Computed values

compound	space group	theory	local orbital moment on V for spin quantisation along the c axis [μ_B]	μ_orb of V (spins ∥ [1 −1 0]) [μ_B]
Rb₃V₂F₇	I4/mmm	r2SCAN+SOC	-0.026	-0.026